Calculated properties

| compound | space group | system | functional | remark | result |
|---|---|---|---|---|---|
| gas-phase reaction Al(N(CH3)2)(C2H5)2 → AlH(C2H5)2 + CH3NCH2 | - | - | PBE0-D3(BJ) | not checked against measurements | enthalpy change for the reaction at 298 K 194.4 kJ mol⁻¹; molar reaction entropy at 298 K, 1 bar 171 J/(mol K) |
| zincite (zinc oxide) | - | Zn-site As, q = +3 | r2SCAN | such values missed their lab check, which had only other elements | initial-state Zn 2p core-level binding-energy shift relative to the perfect crystal, averaged over 3 atoms 3.3 Å from the defect center 1.57 eV; initial-state Zn 2p core-level binding-energy shift relative to the perfect crystal, averaged over 9 atoms 3.4 Å from the defect center 1.56 eV |
| Pca2_1 ZrO2 (110) slab in vacuum (4 cation layers) | - | polar axis along c, clean surfaces | r2SCAN+rVV10 | not checked against measurements | polar displacement at the film center normalized to the bulk value (along the bulk polar direction) 79 %; magnitude of the in-plane cation off-centering relative to the anions at the slab center 0.228 angstrom; magnitude of the relative cation–anion displacement along the surface normal in the middle of the slab 0.000 angstrom |
| amorphous form of InGaZnO4 | - | O atom (bonded to 1 In and 3 Zn at 1.97 to 2.09 Å), quenched, defect-free, sample ID 1 | HSE06 on r2SCAN geometries | such values missed their lab check; a learned potential made the glass; the sign means little, as η is near 1 | oxygen-17 quadrupolar coupling C_Q -2.31 MHz |
| a shorted capacitor of polar (Pca21) Hf0.5Zr0.5O2 (001) between W(110) electrodes | - | 8 cation planes thick, ordered alloy, bcc W strained to fit the film, abrupt single-domain model, polarization counted from cubic fluorite, with Ti in place of all the outermost cations at its top interface, polarized away from the top interface | r2SCAN+rVV10 | not checked against measurements | zero-field surface-normal polarization of the local structure at mid-thickness (cubic fluorite taken as P = 0) 56.6 μC cm⁻²; D-field in the middle of the film 57.1 μC cm⁻²; strain normal to the interface at the film's mid-thickness, taking bulk with the same in-plane lattice as zero -0.3 %; mean cation–anion relative polar displacement along the plane normal in the bulk 0.29 angstrom |
| bare TiN(100) facet | - | reaction SiH(NMe2)3 → SiH(NMe2)2* + NMe2* (dissociative adsorption), periodic surface cell, 1.16 nm² | RPBE//r2SCAN+rVV10 | not checked against measurements; its electronic state is in doubt | binding energy before reaction (negative if bound) 1.32 eV; E_rxn (product vs. separated reactants) 1.42 eV; reaction energy for the lowest-energy site found, from separated reactants to product 0.65 eV |
| amorphous SiO2 with 1.4 free OH per nm² | - | etch step (*O)3Si(OH) + HF(g) + H2O(g) → (*O)2SiF(OH) + *OH + H2O(g) (HF breaking the Si-O back bond, with H2O as the proton's relay), at the Si that starts bonded to O at 1.62, O at 1.63, O at 1.65 and O at 1.66 Å, whose 1.66 Å bond breaks, 1.45 nm² cell | r2SCAN+rVV10 | one patch of a glass that a learned potential made; one site of one small amorphous model; the surface is metastable, as it has a lower form | Si-F distance at the transition state (a bond that the reaction forms) 2.10 Å; O-H distance at the transition state (a bond that the reaction forms, shorter of two) 1.28 Å; O-H distance at the transition state (a bond that the reaction forms, longer of two) 2.44 Å; scissile F–H bond length in the transition structure 1.07 angstrom; scissile O–H bond length in the transition structure 0.97 angstrom; scissile Si–O bond length in the transition structure 1.73 angstrom |
| the gas-phase dissociative ionization e⁻ + Me2C=CH2 → CH3C(CH2)2⁺ + H + 2 e⁻ | - | parent molecule: isobutene | r2SCAN-D4//ωB97X-D3(BJ) | - | Eth (thermochemical, 0 K) 11.55 eV |
| tetragonal P42/nmc phase of ZrO2 with Al (6.25% of cation sites) and Ge (3.12% of cation sites), charge-balanced by vacancies on 1.56% of the O sublattice | - | fully relaxed, single Zr29Al2GeO63 SQS | r2SCAN | the same calculation in r2SCAN+rVV10 missed its lab check; the tetragonal cell is distorted, and is tetragonal only on average | average clamped static dielectric constant 34.4; smallest principal static relative permittivity, strain-clamped 20.7; second-largest principal static permittivity at constant strain 37.5; greatest principal value of the static relative permittivity tensor at zero strain change 45.1 |
| HfO2-covered GaN(0001) | - | N atom (bonded to 1 H at 1.01 Å and 3 Ga at 1.95 to 1.98 Å; 1.1 Å into the GaN from the interface at the N face (000-1) of GaN) in a stack | PBEsol ΔSCF on HSE06 geometries | atoms' shifts narrowly missed their lab check; one small model of the interface | N 1s XPS peak shift toward higher binding energy from the average position inside the GaN 0.65 eV; initial-state contribution to the N 1s core-level shift relative to the mean line inside the GaN 0.24 eV; final-state part of the N 1s CLS (vs. GaN interior mean) 0.41 eV |
| short-circuited TiN(111)/Hf0.5Zr0.5O2(001)/TiN(111) capacitor with a polar Pca2_1 film and Ti-terminated electrodes | - | ordered alloy slab spanning 8 cation planes, NaCl-structure TiN constrained to the film's in-plane lattice, one domain, abrupt interfaces, 1/6 extra oxygen per outermost cation at the top interface, P referenced to cubic fluorite and pointing away from that interface | LDA on r2SCAN+rVV10 geometries | not checked against measurements; the film became distorted at an interface | out-of-plane electric field in the film (negative when opposite to the polarization) -1.1 MV/cm |
| Cu | Fm-3m | Se on Cu's site at the coherent twin boundary on (111) | r2SCAN | - | selenium Bader net charge at the nearest site to the fault plane -0.54 e; nearest-neighbour distance of Se at the site closest to the fault plane 2.586 angstrom; Bader charge of Se far from the fault -0.54 e; nearest-neighbor distance of Se far from the fault 2.584 angstrom; relaxation volume at a bulk-like site far from the fault plane 7.8 Å³ |